Calculated properties

crystal, system, method, remark, result
vacant O site in amorphous InGaZnO4, 168-atom sample no. 5, HISS + transition-state theory with r2SCAN prefactors, a learned potential made the glass; not checked against measurements; corrected for the glass's own relaxation, "base-10 logarithm of the defect diffusivity in cm²/s at 100 °C, Fermi energy at the conduction band edge, with trapping at charge 0 -20.1; base-10 logarithm of the defect diffusivity in cm²/s at 200 °C, Fermi energy at the conduction band edge, with trapping at charge 0 -16.0; base-10 logarithm of the defect diffusivity in cm²/s at 300 °C, Fermi energy at the conduction band edge, with trapping at charge 0 -13.3; base-10 logarithm of the defect diffusivity in cm²/s at 400 °C, Fermi energy at the conduction band edge, with trapping at charge 0 -11.5"
non-crystalline SiO2 with 4.1 surface OH per nm², "reaction O-H* + (O)2SiH(NMe2)* → (O)3SiH* + HNMe2 (later ligand exchange; following O-H* + SiH(NMe2)3 → O-SiH(NMe2)2* + HNMe2 and then O-H* + O-SiH(NMe2)2* → (O)2SiH(NMe2)* + HNMe2; the grafted Si is bonded to two O of the surface), 1.45 nm² cell", ωB97M-V//r2SCAN+rVV10 with a CCSD(T) cluster correction, not checked against measurements; may be largely strain; one patch of a glass that a learned potential made, "reaction energy including product desorption 1.74 eV; reaction energy, final state = products on the surface before desorption 0.19 eV; energy cost of desorbing the gaseous product from the surface 1.55 eV"